compound	space group	case	theory	remark	result
MgZnTe2	P-4m2	Zn on Te's site	DD-RSH-CAM	-	(-2/-1) double acceptor level above the valence band 2.69 eV; (-2/-1) double acceptor level below the conduction band 0.43 eV
CuAu-ordered Ga2SbAs	-	As_Ga defect, growth conditions giving the lowest defect formation energy	r²SCAN+rVV10 with HSE06 band edges	further charges may be stable	ΔHf (EF = E_VBM + Eg/2) 1.82 eV